At the MS0 level, monoclinic SrRh2Bi2 (space group P21/m, monoclinic) shows a calculated bandgap of 0.00 eV.
At the HSE06 level, monoclinic Cu2ZnSiS3Te (space group Cm, monoclinic) shows a calculated bandgap of 1.90 eV.